compound & symmetry & case & theory & remark & result \\
\hline
GaInO$_4$Zn & P2/m & nitrogen-aluminum pair (N$_{O}$–Al$_{Zn}$), Ga and Zn ordered in rows, charge +1, spin 1/2, on the O site with 2 Ga and 2 Zn at a mean 2.03 Å, about Cs symmetry, nucleus: In with 6 O at 2.15 to 2.23 Å, 3.19 Å from the atom with the most spin & r2SCAN on HSE06 geometries & - & quadrupole coupling eQVzz/h of ¹¹⁵In 124 MHz; net spin on the atom (in its Voronoi cell) -0.002 electrons \\
amorphous SiO$_2$ with 4.1 Si-CH$_3$ groups/nm² & - & O atom (in C5H2F6O2; bonded to H and C; donating an H bond to O) of reacted hexafluoroacetylacetone (enol) (turned into C6H5F6O2 (with CH3 from the slab, on Si)), coverage 0.69 × 10¹⁴ cm⁻² & r2SCAN ΔSCF on r2SCAN+rVV10 geometries & its lab check passed, but had no case like this; one small patch, and a learned potential made the glass; other products may be lower & core-level O 1s binding energy (from the vacuum level of the adsorbate-free surface, calibrated to one measured line) 538.59 eV; core-level O 1s binding-energy shift (relative to the substrate's own line) 1.25 eV; initial-state part of the O 1s shift (relative to the substrate's own line) 1.03 eV; final-state (screening) part of the O 1s shift (relative to the substrate's own line) 0.22 eV \\